{"compound": "Y(ClO4)3", "space_group": "P63/m", "method": "r2SCAN", "energy spacing of the two uppermost valence bands [eV]": 0.00}
{"compound": "Ta3Al5La2Sr6O24", "space_group": "R-3m", "method": "r2SCAN", "energy spacing of the two uppermost valence bands [eV]": 0.04}
{"compound": "BaAg2Se2", "space_group": "I4/mmm", "method": "r2SCAN+rVV10", "energy spacing of the two uppermost valence bands [eV]": 0.12}
{"compound": "KSb5S8", "space_group": "Pc", "method": "r2SCAN+rVV10", "energy spacing of the two uppermost valence bands [eV]": 0.00}
{"compound": "Li4I2BrCl", "space_group": "Pmn21", "method": "r2SCAN+rVV10", "energy spacing of the two uppermost valence bands [eV]": 0.01}
{"compound": "InNaAs", "space_group": "C2/m", "method": "r2SCAN+rVV10", "energy spacing of the two uppermost valence bands [eV]": 0.54}
{"compound": "InSeO3F", "space_group": "P21/m", "method": "r2SCAN", "energy spacing of the two uppermost valence bands [eV]": 0.00}
{"compound": "PtBi2CaO6", "space_group": "R3", "method": "r2SCAN", "energy spacing of the two uppermost valence bands [eV]": 0.47}
{"compound": "elpasolite TbKCs2Cl6", "method": "r2SCAN+rVV10", "energy spacing of the two uppermost valence bands [eV]": 0.00}
{"compound": "V4PbBa3O14", "space_group": "P-1", "method": "r2SCAN", "energy spacing of the two uppermost valence bands [eV]": 0.13}
{"compound": "Ga3CuAs2Se2", "space_group": "P-4m2", "method": "r2SCAN", "energy spacing of the two uppermost valence bands [eV]": 0.00}
{"compound": "C14H18Cl2N2O2", "space_group": "P-1", "method": "r2SCAN+rVV10", "energy spacing of the two uppermost valence bands [eV]": 0.87}
{"compound": "BaZrP2O8", "space_group": "P-3", "method": "r2SCAN", "energy spacing of the two uppermost valence bands [eV]": 0.00}
{"compound": "KLiS", "space_group": "P63/mmc", "method": "r2SCAN", "energy spacing of the two uppermost valence bands [eV]": 0.00}
{"compound": "Bi2Tl3Cl9", "space_group": "P321", "method": "r2SCAN+rVV10", "energy spacing of the two uppermost valence bands [eV]": 0.77}
{"compound": "K2Zn(SeO3)2", "space_group": "R-3m", "method": "r2SCAN", "energy spacing of the two uppermost valence bands [eV]": 0.06}
{"compound": "Ca2NF", "space_group": "Fd-3m", "method": "r2SCAN", "energy spacing of the two uppermost valence bands [eV]": 0.00}
{"compound": "C3H6P2O3", "space_group": "Pmn21", "method": "r2SCAN+rVV10", "energy spacing of the two uppermost valence bands [eV]": 0.00}
{"compound": "ordered In1.75Ga0.25O3", "space_group": "C2/c", "method": "r2SCAN", "energy spacing of the two uppermost valence bands [eV]": 0.00}
{"compound": "SnMgCa", "space_group": "P21/m", "method": "r2SCAN", "energy spacing of the two uppermost valence bands [eV]": 0.00}
{"compound": "Ac5As2O10Cl", "space_group": "C2/m", "method": "r2SCAN", "energy spacing of the two uppermost valence bands [eV]": 0.04}
{"compound": "Al2Na2As3", "space_group": "P21/c", "method": "r2SCAN", "energy spacing of the two uppermost valence bands [eV]": 0.00}
{"compound": "MoKSbO6", "space_group": "Ima2", "method": "r2SCAN", "energy spacing of the two uppermost valence bands [eV]": 0.08}
{"compound": "CuFr5O2Se", "space_group": "P4/mmm", "method": "r2SCAN+rVV10", "energy spacing of the two uppermost valence bands [eV]": 0.00}
{"compound": "Nb2Ba4TeO12", "space_group": "R3m", "method": "r2SCAN", "energy spacing of the two uppermost valence bands [eV]": 0.00}
{"compound": "CdMgBaCl6", "space_group": "P-31c", "method": "r2SCAN+rVV10", "energy spacing of the two uppermost valence bands [eV]": 0.00}
{"compound": "CaGeB2O6", "space_group": "C2/c", "method": "r2SCAN", "energy spacing of the two uppermost valence bands [eV]": 0.00}
{"compound": "Ga2PbSe2S2", "space_group": "Cccm", "method": "r2SCAN+rVV10", "energy spacing of the two uppermost valence bands [eV]": 0.07}
{"compound": "Tl3La(BO3)4", "space_group": "R32", "method": "r2SCAN", "energy spacing of the two uppermost valence bands [eV]": 0.10}
{"compound": "C5H7BClNO2", "space_group": "Pc", "method": "r2SCAN+rVV10", "energy spacing of the two uppermost valence bands [eV]": 0.00}
{"compound": "ordered MgTe0.2Se0.8", "space_group": "I-4m2", "method": "r2SCAN+rVV10", "energy spacing of the two uppermost valence bands [eV]": 0.65}
{"compound": "ZnCdRb2Cl6", "space_group": "R-3", "method": "r2SCAN+rVV10", "energy spacing of the two uppermost valence bands [eV]": 0.00}